DFT results

Within r²SCAN+rVV10, the band of the symmetric C-H stretch of CH3 bonded to N (5 modes per cell) at the reacting site after the step HfCp(NMe2)3 → Hf(C5H5)(NMe2)2* + NMe2* on p(2×2) asymmetric-dimer phase of bare Si(100) (cell area 1.2 nm²) (remark: not checked against measurements; the product may have lower forms) is found to have an infrared intensity (per cell, field normal to the surface) of 83 km/mol. Within r²SCAN+rVV10, the band of the skeletal bend at SiH bonded to two N and O (mixed with the skeletal bend at N bonded to two C, Hf and Si; one mode per cell) at the reacting site after the step Hf-O-H* + SiH(NMe2)3 → Hf-O-SiH(NMe2)2* + HNMe2 (earlier: HfCl4 binds at O-H and loses Cl as HCl, then H2O replaces the grafted group's Cl with OH, releasing HCl (three times)) on α-cristobalite SiO2(101) with 4.9 single silanols per nm² (1.6 nm² cell) (remark: not checked against measurements; the product may have lower forms) is found to have an infrared intensity (per cell, field normal to the surface) of 8.9 km/mol. Within PBEsol, the band of the wag of NH2 bonded to Hf and Si (the lower in wavenumber of 2 such; one mode per cell) at the reacting site before the step N-HfCl2(NH2)* + NH3 → N-HfCl(NH2)2* + HCl (earlier: HfCl4 binds at N-H and loses Cl as HCl, then NH3 replaces the grafted group's Cl with NH2, releasing HCl) on β-Si<sub>3</sub>N<sub>4</sub>(0001) with 6.0 NH<sub>2</sub>/nm² and 6.0 NH/nm² (cell area 1.5 nm²) (remark: not checked against measurements; rough, from few k-points) is found to have an infrared intensity (per cell, summed over both in-plane directions) of 390 km/mol. Within rev-vdW-DF2, the band of the antisymmetric deformation of CH3 bonded to three Mo (mixed with the umbrella of CH3 bonded to three Mo; the lower in wavenumber of 2 such; one mode per cell) at the reacting site after the step GaMe3 → GaMe2* + Me* on clean Mo(110) (cell area 1.1 nm²) (remark: not checked against measurements; the product may have lower forms) is found to have an infrared intensity (per cell, field normal to the surface) of 4.9 km/mol. Within rev-vdW-DF2, the band of the Si-O stretch of O bonded to Hf and Si (one mode per cell) at the reacting site after the step O-H* + SiCl4 → O-SiCl3* + HCl on hydroxylated (-111) surface of monoclinic HfO<sub>2</sub> with 2.3 terminal OH/nm² and 2.3 bridging OH/nm² (cell area 1.3 nm²) (remark: not checked against measurements; the product may have lower forms) is found to have an infrared intensity (per cell, field normal to the surface) of 72 km/mol. The band of the O-H stretch of weakly hydrogen-bonded OH bonded to two Zn (one mode per cell) at the reacting site after the step O-H* + TiCl4 → O-TiCl3* + HCl on OH-terminated amorphous InGaZnO<sub>4</sub> (6.9 OH nm⁻²) (cell area 1.2 nm²) was studied in r²SCAN+rVV10 (remark: not checked against measurements; one small patch, and a learned potential made the glass; the product may have lower forms), where its infrared intensity (per cell, field normal to the surface) equals 20 km/mol. Within r²SCAN+rVV10, the band of the rock of CH3 bonded to C (mixed with the wag of CH2 bonded to C and Zn; the 2nd highest in wavenumber of 4 such; one mode per cell) at the reacting site after the step ZnEt2 → ZnEt* + Et* on bare Ru(0001) (1.0 nm² cell) (remark: not checked against measurements; the product may have lower forms) is found to have an infrared intensity (per cell, field normal to the surface) of 38 km/mol. Within rev-vdW-DF2, the band of the N-H stretch of NH bonded to N and two Rh (one mode per cell) at the reacting site after the step N2H4 → NHNH2* + H* (N2H4 dissociates at a bond to H) on clean Rh(111) (cell area 1.0 nm²) (remark: not checked against measurements; the product may have lower forms) is found to have an infrared intensity (per cell, field normal to the surface) of 3.3 km/mol. Within r²SCAN+rVV10, the band of the Zr-O stretch of O bonded to Hf and Zr (mixed with the symmetric Hf-O stretch of O bonded to Hf and Zr; the higher in wavenumber of 2 such; one mode per cell) at the reacting site after the step O-H* + O-HfCl3* → (O)2HfCl2* + HCl (earlier: HfCl4 binds at O-H and loses Cl as HCl) on hydroxyl-covered monoclinic ZrO<sub>2</sub>(-111) with 4.5 bridged OH groups per nm² (cell area 1.3 nm²) (remark: not checked against measurements; the product may have lower forms) is found to have an infrared intensity (per cell, field normal to the surface) of 170 km/mol. The band of the bend of NH bonded to three Al (the 2nd highest in wavenumber of 3 such; one mode per cell) at the reacting site after the step N-H* + N-Hf(NH2)3* → (N)2Hf(NH2)2* + NH3 (earlier: HfCl4 binds at N-H and loses Cl as HCl, then NH3 replaces the grafted group's Cl with NH2, releasing HCl (three times)) on (10-10) surface of AlN with one NH<sub>2</sub> group bonded to each outermost aluminum and one hydrogen atom to each outermost nitrogen (cell area 0.9 nm²) was studied in r²SCAN+rVV10 (remark: not checked against measurements; the product may have lower forms), where its infrared intensity (per cell, field normal to the surface) equals 0.1 km/mol. Within PBEsol, the band of the Si-H stretch of SiH bonded to two Ge and Si (one mode per cell) at the reacting site before the step H* + H* → H2(g) (at neighbouring atoms of two dimers in one row (Si-H and Si-H)) on otherwise clean Si0.25Ge0.75(001)-2×1 (cell area 2.5 nm²) (remark: not checked against measurements) is found to have an infrared intensity (per cell, field normal to the surface) of 13 km/mol.